Simulation summary

amorphous phase of In-Ga-Zn-O with 1:4:1 cation stoichiometry, O atom (bonded to 1 In and 2 Ga; 3.73 Å from the defect) at interstitial H (charge -1; as a hydroxyl; nearest metals Ga at 2.4 Å, In at 2.4 Å, Ga at 2.5 Å, Zn at 2.6 Å and Ga at 2.7 Å) / LAK on r2SCAN geometries (remark: such values missed their lab check; a learned potential made the glass; metals trap two of the electrons, and in HSE06 such forms are almost never as stable as charge +1) / oxygen-17 quadrupolar coupling C_Q: 5.78 MHz
a-GaZnO (Ga:Zn = 2:1), O atom (bonded to 2 Ga and 1 Zn at 1.84 to 2.07 Å) (the lower in coupling of 2 such), no defects, quench #5 / HSE06 on r2SCAN geometries (remark: such values missed their lab check; a learned potential made the glass; the sign means little, as η is near 1) / oxygen-17 quadrupolar coupling C_Q: 4.50 MHz
a-GaZnO (Ga:Zn = 1:5), O atom (neighbours Zn at 1.93 Å (which has 3 O), Zn at 1.97 Å (4 O), Zn at 2.01 Å (4 O), Zn at 2.02 Å (4 O); 2.79 Å from the defect) at an O vacancy (charge 0; the missing O was bonded to 5 Zn; nearest metals Zn at 1.9 Å, Zn at 2.0 Å, Zn at 2.1 Å, Zn at 2.4 Å and Zn at 2.6 Å) / LAK on r2SCAN geometries (remark: such values missed their lab check; a learned potential made the glass) / oxygen-17 quadrupolar coupling C_Q: -3.24 MHz / electric field gradient asymmetry parameter: 0.67
a-InGaO (In:Ga = 1:5), O atom (bonded to 2 In and 2 Ga at 1.93 to 2.21 Å), no defects, quench #5 / HSE06 on r2SCAN geometries (remark: such values missed their lab check; a learned potential made the glass; the sign means little, as η is near 1) / oxygen-17 quadrupolar coupling C_Q: -1.56 MHz